Calculations on monoclinic β-Ga<sub>2</sub>O<sub>3</sub> (C2/m) with 1.67% of the Ga atoms replaced by Ce (6.3×10²⁰ cm⁻³) (ordered array of neutral impurities, 6 nearest-neighbor O, pure host's r2SCAN lattice, spin-orbit coupling neglected) with DFT-r2SCAN (remark: not checked against measurements; dopant states pin the Fermi level, so the carrier count is an estimate) yield a mean energy of the lowest majority-spin Ce f level in the conduction band (above the valence band edge) of 3.42 eV, a bottom of the lowest majority-spin Ce f level in the conduction band (above the valence band edge) of 3.42 eV, a top of the lowest majority-spin Ce f level in the conduction band (above the valence band edge) of 3.43 eV, a filling of the lowest majority-spin Ce f level in the conduction band of 77 % and a share on Ce of the lowest majority-spin Ce f level in the conduction band of 98 %.